First-principles data

formula, symmetry, system, functional, DOS near E_F (about ±0.4 eV) [states/eV per atom]
intermetallic TaIr, #51, "Cu_{Ir} defect (site 1 of 2), sublattice concentration 1/12", r²SCAN-L, 0.769